Calculated properties

Q: What does ωB97X-D3(BJ) give for gaseous Y(OH)(OEt)2⁺ (doublet, cation of: diethoxo(hydroxo)yttrium)?
A: The lowest Hirshfeld spin population on one ethoxo ligand is 0.01 and the highest Hirshfeld spin population on one ethoxo ligand is 0.97.

Q: What does HSE06 on r2SCAN geometries give for an O atom (bonded to 3 In; 3.19 Å from the defect) at interstitial H (charge -1; as a hydroxyl; nearest metals Zn at 2.5 Å, In at 2.8 Å, In at 3.0 Å, In at 3.1 Å and Zn at 3.2 Å) in amorphous In-Ga-Zn oxide (In:Ga:Zn = 2:1:2) (remark: such values missed their lab check; a learned potential made the glass; metals trap two of the electrons, and in HSE06 such forms are almost never as stable as charge +1)?
A: The NQCC C_Q for ¹⁷O is 3.11 MHz.

Task: estimate the r²SCAN result for an O atom (bonded to 1 In, 2 Ga and 1 Zn; 3.64 Å from the defect) at interstitial H (charge +1; as a hydroxyl; nearest metals Ga at 2.5 Å, In at 2.7 Å, In at 2.9 Å, Zn at 3.1 Å and Ga at 3.1 Å) in amorphous InGaZnO_x (In/Ga/Zn molar ratio 2/3/1) (remark: such values missed their lab check; a learned potential made the glass; the sign means little, as η is near 1).
Answer: NQCC C_Q for ¹⁷O -1.38 MHz and EFG asymmetry parameter η 0.95

Q: What does r2SCAN + T-matrix and Boltzmann transport give for a Co_Hf center in monoclinic HfO2 (charge -2, 3 unpaired electrons, no free-carrier scattering, 1e20 defects/cm³, axes a < b < c) (remark: this method missed its lab check on dopants that give free carriers; the defect's scattering is probably a little low; leaves out scattering by the defect's spin or reorientation; the host's anharmonic force constants fit less well than usual)?
A: The lattice thermal conductivity along the a axis at 300 K is 11.3 W/(m K), the lattice thermal conductivity along the b axis at 300 K is 12.5 W/(m K) and the κ_lat normal to the ab plane at 300 K is 9.78 W/(m K).